First-principles data

[TASK on r2SCAN geometries] Na-substituted CdTe (F-43m, 1.56% Na occupancy on the Cd site, 2.3×10²⁰ cm⁻³), ordered neutral dopants, r2SCAN+rVV10 lattice parameters of the pristine host, spin-orbit coupling neglected (remark: not checked against measurements): scattering potential of the dopant for valence band holes (product of cell volume and r.m.s. matrix element, wave vector change 0.42 Å⁻¹, 0.12 eV from the band edge) = 32 eV Å³
[LAK on r2SCAN geometries] InAlP2 (P-4m2) with Mg on 12.5% of the Al sites (1.4×10²¹ cm⁻³), ordered alloy, periodic array of neutral dopants, at the undoped r2SCAN lattice, no spin-orbit coupling (remark: not checked against measurements): scattering potential of the dopant for valence band holes (product of cell volume and r.m.s. matrix element, wave vector change 0.78 Å⁻¹, 0.21 eV from the band edge) = 37 eV Å³